GaIrLi2 (F-43m) by PBEsol -> a-axis lattice constant 5.921 angstrom, ρ 8.824 g/cc, nearest-neighbor distance averaged over all atoms 2.564 angstrom, shortest interatomic contact 2.564 angstrom
FeNiPtTa (P4mm), Pd replacing Pt, with 12.5% palladium by PBE -> near-Fermi-level density of states (DOS, window half-width ≈ 0.4 eV) 0.949 states/eV per atom, DOS spin polarization near EF -38.32 %, total spin moment per cell 27.23 Bohr magnetons, largest local magnetic moment (spin contribution) 2.914 Bohr magnetons
Cd3ZnSe4 (Amm2) by PET-OMAD-S+D3(BJ) (machine-learned potential) -> formation energy per atom -0.50 eV atom⁻¹
Heusler AlNbRu2, (110)-oriented surface, d_slab = 8.7 Å by PBE -> nearest-neighbor distance averaged over all atoms 2.598 angstrom, extent of the slab's atomic coordinates along the surface normal 6.753 angstrom, shortest interatomic contact 2.541 angstrom
NbW2 (I4/mmm) by PBE -> formation energy per atom -0.06 eV atom⁻¹
CHf2NZr (R3m) by optB88-vdW -> near-Fermi-level density of states (DOS, window half-width ≈ 0.4 eV) 0.527 states/eV per atom
MoNbW, (010) surface slab, ~9 Å thick, indexed on the ordered crystal's axes, outermost Mo replaced by Ta by r2SCAN+rVV10 -> near-Fermi-level density of states (DOS, window half-width ≈ 0.2 eV) 0.777 states/eV per atom
InAl2BSb4 (R3m) by PBEsol (remark: doubtful) -> near-Fermi-level density of states (DOS, window half-width ≈ 0.4 eV) 0.089 states/eV per atom